Computed values

We ran r2SCAN on francium lanthanum indium iodide (Fr<sub>2</sub>LaInI<sub>6</sub>) [Fm-3m] (remark: without LO-TO splitting) and found that its ω<sub>max</sub>(Γ) is 132 cm⁻¹. We ran PBEsol on intermetallic Cu<sub>2</sub>Au<sub>2</sub>Ag [C2/c] (under biaxial strain of +0.75% in the (001) plane) (remark: without LO-TO splitting) and found that its ω<sub>max</sub>(Γ) is 213 cm⁻¹. When K4SeSO6 [#156] (-1% biaxial strain in the (0001) plane) is calculated with r2SCAN+D3(BJ) (remark: without LO-TO splitting), the ω<sub>max</sub>(Γ) is 974 cm⁻¹. We ran HSE06 on Hf2WAl3 [R-3m] (-1.5% uniaxial strain along [0001]) (remark: without LO-TO splitting) and found that its ω<sub>max</sub>(Γ) is 486 cm⁻¹. When scandium aluminum oxide (ScAlO<sub>3</sub>) [P2<sub>1</sub>/m] (under biaxial strain of -3% in the (100) plane) is calculated with PBEsol (remark: without LO-TO splitting), the ω<sub>max</sub>(Γ) is 814 cm⁻¹. We ran rigid-ion Morse (force field) on Ca2Ti2SnSiO10 [C2] (+1.5% biaxial strain in the (010) plane) (remark: without LO-TO splitting) and found that its ω<sub>max</sub>(Γ) is 928 cm⁻¹. When MgHg5Se4Te2 [P31m] is calculated with r2SCAN (remark: without LO-TO splitting), the ω<sub>max</sub>(Γ) is 254 cm⁻¹. We ran MACE-MPA-0 (machine-learned potential) on strontium copper titanium selenide (Sr<sub>2</sub>Cu<sub>2</sub>TiSe<sub>5</sub>) [C2/m] (remark: without LO-TO splitting) and found that its ω<sub>max</sub>(Γ) is 194 cm⁻¹. When Nb4CuIn [I422] is calculated with r2SCAN (remark: without LO-TO splitting), the ω<sub>max</sub>(Γ) is 279 cm⁻¹. When Ba<sub>2</sub>Zn<sub>2</sub>SiPb [P-6m2] (sheared by +2.25% between the [1-100] and [11-20] axes) is calculated with PBEsol (remark: without LO-TO splitting), the ω<sub>max</sub>(Γ) is 229 cm⁻¹. When ZrIrCuAl [F-43m] is calculated with HSE06 (remark: without LO-TO splitting), the ω<sub>max</sub>(Γ) is 265 cm⁻¹. We ran PBEsol on In<sub>2</sub>AsN [P4/mmm] (under 4 GPa) (remark: without LO-TO splitting) and found that its ω<sub>max</sub>(Γ) is 275 cm⁻¹. We ran PBEsol on Tl<sub>4</sub>As<sub>3</sub>Bi [Amm2] (remark: without LO-TO splitting) and found that its ω<sub>max</sub>(Γ) is 175 cm⁻¹. We ran r2SCAN on Ge<sub>5</sub>SSe<sub>2</sub>Te<sub>2</sub> [R3m] (under biaxial strain of -1% in the (0001) plane) (remark: without LO-TO splitting) and found that its ω<sub>max</sub>(Γ) is 250 cm⁻¹. When hexagonal perovskite barium nickelate is calculated with r2SCAN (remark: without LO-TO splitting), the ω<sub>max</sub>(Γ) is 648 cm⁻¹. We ran PET-OMat-S (machine-learned potential) on AlInB<sub>2</sub>As<sub>4</sub> [Pmm2] (remark: without LO-TO splitting) and found that its ω<sub>max</sub>(Γ) is 569 cm⁻¹. We ran HSE06 on intermetallic Ta<sub>2</sub>Co<sub>3</sub>Cu [R-3m] (sheared by +2.25% between the [0001] and [1-100] axes) (remark: without LO-TO splitting) and found that its ω<sub>max</sub>(Γ) is 420 cm⁻¹. When TaZrCrRu [P4mm] (on the lattice of TaNbCrRu) is calculated with MACE-MPA-0 (machine-learned potential) (remark: without LO-TO splitting), the ω<sub>max</sub>(Γ) is 253 cm⁻¹. We ran PBEsol on Ir8PdPt [P4/m] (remark: without LO-TO splitting) and found that its ω<sub>max</sub>(Γ) is 212 cm⁻¹. When Sc<sub>3</sub>P<sub>2</sub>Se [Immm] (in the Sc<sub>3</sub>As<sub>2</sub>Se lattice) is calculated with PBEsol (remark: without LO-TO splitting), the ω<sub>max</sub>(Γ) is 308 cm⁻¹. When intermetallic V<sub>6</sub>ZnAu [Pm-3] is calculated with PBEsol (remark: without LO-TO splitting), the ω<sub>max</sub>(Γ) is 250 cm⁻¹. When AlGa<sub>2</sub>AsSb<sub>2</sub> [P3m1] (+2.25% [0001] uniaxial strain) is calculated with LDA (remark: without LO-TO splitting), the ω<sub>max</sub>(Γ) is 326 cm⁻¹. We ran HSE06 on BaAuIn3 [I4mm] (+2% biaxial strain in the (110) plane, other dimensions held) (remark: without LO-TO splitting) and found that its ω<sub>max</sub>(Γ) is 132 cm⁻¹. When intermetallic NbIrCo<sub>2</sub> [P4/mmm] (under biaxial strain of -1.6% in the (110) plane) is calculated with PET-OMat-S (machine-learned potential) (remark: without LO-TO splitting), the ω<sub>max</sub>(Γ) is 241 cm⁻¹. We ran PBEsol on sodium hafnium oxide (Na<sub>2</sub>Hf<sub>2</sub>O<sub>5</sub>) [C2/m] (remark: without LO-TO splitting) and found that its ω<sub>max</sub>(Γ) is 805 cm⁻¹. We ran LDA on Ti<sub>2</sub>SiC [P4/mmm] (+1% [100] uniaxial strain) (remark: without LO-TO splitting) and found that its ω<sub>max</sub>(Γ) is 563 cm⁻¹. We ran rVV10 on Pt3SSe2Te3 [P3m1] (+3% uniaxial strain along [1-100], other dimensions held) (remark: without LO-TO splitting) and found that its ω<sub>max</sub>(Γ) is 248 cm⁻¹. We ran HSE06 on NaSc2BiO6 [R3] (remark: without LO-TO splitting) and found that its ω<sub>max</sub>(Γ) is 668 cm⁻¹. When intermetallic HfTi<sub>2</sub>Ga [Pmmm] is calculated with PET-MAD-S 1.6 (machine-learned potential) (remark: without LO-TO splitting), the ω<sub>max</sub>(Γ) is 236 cm⁻¹. We ran r2SCAN on scandium indium nitride (ScInN<sub>2</sub>) [Pmmn] (-3% [001] uniaxial strain) (remark: without LO-TO splitting) and found that its ω<sub>max</sub>(Γ) is 611 cm⁻¹. We ran PBEsol on scandium cadmium aluminum oxide (ScCdAlO<sub>4</sub>) [R3m] (remark: without LO-TO splitting) and found that its ω<sub>max</sub>(Γ) is 696 cm⁻¹. We ran MACE-MPA-0 (machine-learned potential) on InLaTe2 [R3m] (remark: without LO-TO splitting) and found that its ω<sub>max</sub>(Γ) is 131 cm⁻¹.